First-principles data

Calculations on substitutional Au on the Si site (Au(Si)) in orthorhombic NiSi (Pmmn, No. 59) (substitution level 1/16) with r2SCAN meta-GGA yield a cell length a of 3.126 angstrom, a length of lattice vector b of 3.131 angstrom, a c-axis length of 4.726 angstrom, a doped-site bond distance d_avg, averaged over the 6 nearest neighbours of 2.552 angstrom and a relative change in volume per atom of 2.252 %.
With vdW-DF, we obtain for substitutional H on the O site (H(O)) (1-fold site) in orthorhombic O₅V₂ (Pmmn, No. 59) (substitution level 1/20) (remark: doubtful: it includes the strain energy of another functional's geometry) a ΔE_sub of 3.31 eV.